{"compound": "β-trisilicon tetranitride", "system": "Ti-Si pair (TiSi–SiN)", "method": "DFT-r2SCAN", "remark": "some electrons of Si_N–Ti_Si(-3) may be the host's own", "pairing energy for Si_{N}^- + Ti_{Si}^2- -> (Si_{N}-Ti_{Si})^3- (> 0 is attractive) [eV]": -0.10}
{"compound": "Y3InO6", "space_group": "No. 148", "system": "O self-interstitial (O_{i}), in the growth environment that most promotes this defect", "method": "r2SCAN with HSE06 band edges", "formation energy ΔE_f with the Fermi level at the center of the bandgap [eV]": 1.55}
{"compound": "GeTe2", "space_group": "I-42d", "system": "(101) surface, ending in half a plane of Te over Te and Ge, from the bulk band edges", "method": "r2SCAN+rVV10", "ionization potential (IP) [eV]": 4.86}
{"compound": "ScAgAu3", "space_group": "No. 8", "system": "(2 0 -1) slab, outermost layer Au, subsurface Au and Sc", "method": "DFT-r2SCAN", "electron work function [eV]": 4.69}